Computed values

## InGaZnO4 (amorphous, quench rate = 270 K/ps), O atom (bonded to 1 In and 2 Ga; 2.82 Å from the defect) at an O vacancy holding one H (charge +1; as H on metal; the missing O was bonded to 2 In, 1 Ga and 1 Zn; nearest metals Ga at 1.8 Å, Zn at 2.2 Å, In at 2.6 Å, In at 2.8 Å and Ga at 3.3 Å)
LAK on r²SCAN geometries results
remark: such values missed their lab check; a learned potential made the glass; the sign means little, as η is near 1
¹⁷O quadrupolar coupling constant C_Q: -4.82 MHz